DFT results

- Cs3Ga13As10 (R-3): a learned potential, on slabs that it relaxed and DFT didn't weighted surface energy ⟨γ⟩ from the Wulff construction (slabs optimised with an ML potential, not with DFT) 0.66 J/m^2, surface area share of the dominant form in the equilibrium morphology (slabs relaxed by ML potential, not DFT) 19 %, equilibrium crystal shape (ECS) flatness (slabs relaxed by ML potential, not DFT) 1.08, Wulff shape elongation (MLIP-relaxed slabs, no DFT relaxation) 1, Wulff shape sphericity (MLIP-relaxed slabs, no DFT relaxation) 0.96
- rooseveltite (BiAsO4): a learned potential, on slabs that it relaxed and DFT didn't weighted surface energy ⟨γ⟩ from the Wulff construction (slabs optimised with an ML potential, not with DFT) 0.60 J/m^2, surface area share of the dominant form in the equilibrium morphology (slabs relaxed by ML potential, not DFT) 24 %, equilibrium crystal shape (ECS) flatness (slabs relaxed by ML potential, not DFT) 1.37, Wulff shape elongation (MLIP-relaxed slabs, no DFT relaxation) 1.11, Wulff shape sphericity (MLIP-relaxed slabs, no DFT relaxation) 0.91
- La3Co4Si4I (I-4m2): a learned potential, on slabs that it relaxed and DFT didn't weighted surface energy ⟨γ⟩ from the Wulff construction (slabs optimised with an ML potential, not with DFT) 0.70 J/m^2, surface area share of the dominant form in the equilibrium morphology (slabs relaxed by ML potential, not DFT) 66 %, equilibrium crystal shape (ECS) flatness (slabs relaxed by ML potential, not DFT) 4.22, Wulff shape elongation (MLIP-relaxed slabs, no DFT relaxation) 1, Wulff shape sphericity (MLIP-relaxed slabs, no DFT relaxation) 0.67
- BaSrPt2O6 (#14): a learned potential, on slabs that it relaxed and DFT didn't weighted surface energy ⟨γ⟩ from the Wulff construction (slabs optimised with an ML potential, not with DFT) 0.89 J/m^2, surface area share of the dominant form in the equilibrium morphology (slabs relaxed by ML potential, not DFT) 28 %, equilibrium crystal shape (ECS) flatness (slabs relaxed by ML potential, not DFT) 1.08, Wulff shape elongation (MLIP-relaxed slabs, no DFT relaxation) 3.01, Wulff shape sphericity (MLIP-relaxed slabs, no DFT relaxation) 0.80
- ScZr2Pd2 (#139): a learned potential, on slabs that it relaxed and DFT didn't weighted surface energy ⟨γ⟩ from the Wulff construction (slabs optimised with an ML potential, not with DFT) 1.84 J/m^2, surface area share of the dominant form in the equilibrium morphology (slabs relaxed by ML potential, not DFT) 53 %, equilibrium crystal shape (ECS) flatness (slabs relaxed by ML potential, not DFT) 1.06, Wulff shape elongation (MLIP-relaxed slabs, no DFT relaxation) 1, Wulff shape sphericity (MLIP-relaxed slabs, no DFT relaxation) 0.95
- LaRh (#194): a learned potential, on slabs that it relaxed and DFT didn't weighted surface energy ⟨γ⟩ from the Wulff construction (slabs optimised with an ML potential, not with DFT) 1.34 J/m^2, surface area share of the dominant form in the equilibrium morphology (slabs relaxed by ML potential, not DFT) 31 %, equilibrium crystal shape (ECS) flatness (slabs relaxed by ML potential, not DFT) 1, Wulff shape elongation (MLIP-relaxed slabs, no DFT relaxation) 1.11, Wulff shape sphericity (MLIP-relaxed slabs, no DFT relaxation) 0.97
- CsGaTe2 (#140): a learned potential, on slabs that it relaxed and DFT didn't weighted surface energy ⟨γ⟩ from the Wulff construction (slabs optimised with an ML potential, not with DFT) 0.27 J/m^2, surface area share of the dominant form in the equilibrium morphology (slabs relaxed by ML potential, not DFT) 42 %, equilibrium crystal shape (ECS) flatness (slabs relaxed by ML potential, not DFT) 1, Wulff shape elongation (MLIP-relaxed slabs, no DFT relaxation) 1.29, Wulff shape sphericity (MLIP-relaxed slabs, no DFT relaxation) 0.95
- PbS2 (Pa-3): a learned potential, on slabs that it relaxed and DFT didn't weighted surface energy ⟨γ⟩ from the Wulff construction (slabs optimised with an ML potential, not with DFT) 0.30 J/m^2, surface area share of the dominant form in the equilibrium morphology (slabs relaxed by ML potential, not DFT) 77 %, equilibrium crystal shape (ECS) flatness (slabs relaxed by ML potential, not DFT) 1, Wulff shape elongation (MLIP-relaxed slabs, no DFT relaxation) 1, Wulff shape sphericity (MLIP-relaxed slabs, no DFT relaxation) 0.86
- Ba2YBiO6 (#148): a learned potential, on slabs that it relaxed and DFT didn't weighted surface energy ⟨γ⟩ from the Wulff construction (slabs optimised with an ML potential, not with DFT) 1.28 J/m^2, surface area share of the dominant form in the equilibrium morphology (slabs relaxed by ML potential, not DFT) 35 %, equilibrium crystal shape (ECS) flatness (slabs relaxed by ML potential, not DFT) 1.02, Wulff shape elongation (MLIP-relaxed slabs, no DFT relaxation) 1, Wulff shape sphericity (MLIP-relaxed slabs, no DFT relaxation) 0.94
- SnGe6As (P-3m1): a learned potential, on slabs that it relaxed and DFT didn't weighted surface energy ⟨γ⟩ from the Wulff construction (slabs optimised with an ML potential, not with DFT) 0.59 J/m^2, surface area share of the dominant form in the equilibrium morphology (slabs relaxed by ML potential, not DFT) 62 %, equilibrium crystal shape (ECS) flatness (slabs relaxed by ML potential, not DFT) 3.18, Wulff shape elongation (MLIP-relaxed slabs, no DFT relaxation) 1, Wulff shape sphericity (MLIP-relaxed slabs, no DFT relaxation) 0.74
- Mn5Si3C (#193): a learned potential, on slabs that it relaxed and DFT didn't weighted surface energy ⟨γ⟩ from the Wulff construction (slabs optimised with an ML potential, not with DFT) 2.05 J/m^2, surface area share of the dominant form in the equilibrium morphology (slabs relaxed by ML potential, not DFT) 55 %, equilibrium crystal shape (ECS) flatness (slabs relaxed by ML potential, not DFT) 1.08, Wulff shape elongation (MLIP-relaxed slabs, no DFT relaxation) 1, Wulff shape sphericity (MLIP-relaxed slabs, no DFT relaxation) 0.97
- BaBiO3 (#146): a learned potential, on slabs that it relaxed and DFT didn't weighted surface energy ⟨γ⟩ from the Wulff construction (slabs optimised with an ML potential, not with DFT) 0.70 J/m^2, surface area share of the dominant form in the equilibrium morphology (slabs relaxed by ML potential, not DFT) 22 %, equilibrium crystal shape (ECS) flatness (slabs relaxed by ML potential, not DFT) 1, Wulff shape elongation (MLIP-relaxed slabs, no DFT relaxation) 1.06, Wulff shape sphericity (MLIP-relaxed slabs, no DFT relaxation) 0.96
- Ruddlesden-Popper Ca3Ru2O7: a learned potential, on slabs that it relaxed and DFT didn't weighted surface energy ⟨γ⟩ from the Wulff construction (slabs optimised with an ML potential, not with DFT) 1.29 J/m^2, surface area share of the dominant form in the equilibrium morphology (slabs relaxed by ML potential, not DFT) 39 %, equilibrium crystal shape (ECS) flatness (slabs relaxed by ML potential, not DFT) 1.31, Wulff shape elongation (MLIP-relaxed slabs, no DFT relaxation) 1.01, Wulff shape sphericity (MLIP-relaxed slabs, no DFT relaxation) 0.88
- Fe (#69): a learned potential, on slabs that it relaxed and DFT didn't weighted surface energy ⟨γ⟩ from the Wulff construction (slabs optimised with an ML potential, not with DFT) 1.89 J/m^2, surface area share of the dominant form in the equilibrium morphology (slabs relaxed by ML potential, not DFT) 41 %, equilibrium crystal shape (ECS) flatness (slabs relaxed by ML potential, not DFT) 1.24, Wulff shape elongation (MLIP-relaxed slabs, no DFT relaxation) 1.05, Wulff shape sphericity (MLIP-relaxed slabs, no DFT relaxation) 0.92
- Nb5Ge3 (#140), face: (0 0 1): a learned potential, on slabs that it relaxed and DFT didn't weighted surface energy ⟨γ⟩ from the Wulff construction (slabs optimised with an ML potential, not with DFT) 2.42 J/m^2, surface area share of the dominant form in the equilibrium morphology (slabs relaxed by ML potential, not DFT) 30 %, equilibrium crystal shape (ECS) flatness (slabs relaxed by ML potential, not DFT) 1.15, Wulff shape elongation (MLIP-relaxed slabs, no DFT relaxation) 1, Wulff shape sphericity (MLIP-relaxed slabs, no DFT relaxation) 0.98, area fraction of {001} facets in the Wulff shape (MLIP-relaxed slabs, no DFT relaxation) 3 %
- Ba3SiO5 (#140), face: (0 0 1): a learned potential, on slabs that it relaxed and DFT didn't weighted surface energy ⟨γ⟩ from the Wulff construction (slabs optimised with an ML potential, not with DFT) 0.93 J/m^2, surface area share of the dominant form in the equilibrium morphology (slabs relaxed by ML potential, not DFT) 42 %, equilibrium crystal shape (ECS) flatness (slabs relaxed by ML potential, not DFT) 1, Wulff shape elongation (MLIP-relaxed slabs, no DFT relaxation) 1.09, Wulff shape sphericity (MLIP-relaxed slabs, no DFT relaxation) 0.94, area fraction of {001} facets in the Wulff shape (MLIP-relaxed slabs, no DFT relaxation) 0.00 %